DFT results

1. EuIrSn2 (space group Cmcm), (010) slab, 16.5 Å thick: HSE06 (remark: doubtful: it includes the strain energy of another functional's geometry) E_surf 0.71 J m-2
2. K2PbSeTe (space group P2_1/m), (010) slab, 13.5 Å thick: PBEsol theoretical bandgap energy 1.34 eV
3. MnSnPb (space group Ima2): r²SCAN total magnetic moment per atom 1.08 μB/atom
4. CoNi2Cu (space group R-3m), (11-20) slab, 4.9 Å thick: r²SCAN work function φ 4.43 eV
5. ordered Sc3Hf1.5Ti0.5N4 (space group Cm): r²SCAN atomic volume 12.7 A^3/atom
6. SrO2 (space group Cmcm): GW (G₀W₀@r2SCAN) theoretical lowest direct band-gap energy E_dir 5.653 eV
7. Mg4Ag3Ge (space group R-3m): HSE12s theoretical bandgap energy 0.00 eV
8. Cu7BiO12 (space group Im-3), neutral copper vacancy (4-fold site), pure-element reservoirs, 40-atom supercell: rVV10 (remark: doubtful: it includes the strain energy of another functional's geometry) formation energy E_f 4.43 eV
9. InAl2Ga3PAs5 (space group Cm): GFN1-xTB (tight binding) Hill shear modulus 26.41 GPa, aggregate Young's modulus Y (VRH) 68.63 GPa, maximum phonon frequency at Γ (simulation cell) 388.3 cm⁻¹, excess enthalpy over a mechanical mixture of Cm InAl5PAs5 and Cm InGa5PAs5 -26.13 meV atom⁻¹, νH 0.299, Vickers hardness (empirical model) 3.988 GPa
10. Ru2Co3Ni2 (space group Cm), (010) slab, 3.6 Å thick: PBEsol work function φ 4.97 eV
11. NiV2F12 (space group P-1), neutral fluorine vacancy (site 3 of 6), cell size N_atoms = 45: r2SCAN+rVV10 total spin magnetic moment of the cell 7 μ_B, maximum site-projected spin moment 1.748 μ_B
12. LaO2 (space group C2/m), (010) slab, 10.2 Å thick: PET-OMAD-S+D3(BJ) (machine-learned potential) E_surf 0.94 J m-2
13. CaNiCN (space group P4/nmm), (100) slab, 6.8 Å thick: LDA work function φ 3.28 eV
14. MoAl5 (space group P6322), Na substituting for Al (site 1 of 3), 1 in 40: r²SCAN a 4.890 Å, unit cell dimension c 8.861 Å, average distance from the impurity site to the 12 nearest atoms 2.833 Å, relative change in mean atomic volume 1.060 %
15. B-Nb2O5 (space group C2/c), Zn substituting for Nb, 1 in 8: LDA total spin magnetic moment of the cell 3 μ_B, maximum site-projected spin moment 0.705 μ_B
16. Ni3AgCu4 (space group Pmm2): PBEsol average DOS within approximately ±0.4 eV of the Fermi level 1.015 states/eV per atom, spin polarization near the Fermi level -4.75 %, maximum site-projected spin moment 0.069 μ_B
17. MgPtCu4 (space group F-43m), indium at the magnesium position, 1/4 substitution: TM (remark: doubtful: the cell isn't fully relaxed) average DOS within approximately ±0.4 eV of the Fermi level 0.367 states/eV per atom
18. Ru5Ni3 (space group P-6m2): SevenNet-0 (machine-learned potential) bulk elastic modulus 260 GPa
19. PdPt2Sb2 (space group R-3m): rev-vdW-DF2 average DOS within approximately ±0.4 eV of the Fermi level 0.389 states/eV per atom
20. ordered Ga0.375Al0.625P0.5As0.5 (space group R3m), neutral arsenic vacancy (next to 1 Al and 3 Ga), pure-element reservoirs, 48-atom supercell: SevenNet-0 (machine-learned potential) formation energy E_f 2.63 eV
21. TlCdSb (space group Pnma), (010) slab, 4.9 Å thick: r2SCAN+SOC electron affinity χ 3.66 eV
22. rhombohedral Po: N12-SX theoretical bandgap energy 0.00 eV; vs experimental value: band gap = 0 eV (β, simple rhombohedral, metallic, no gap)
23. BaCo2F6 (space group P-31m), (11-20) slab, 5.3 Å thick: r²SCAN total magnetic moment per atom 0.67 μB/atom
24. ZrRh3B (space group Pm-3m), gold at the rhodium position, 1/24 substitution: PBEsol substitution energy 2.51 eV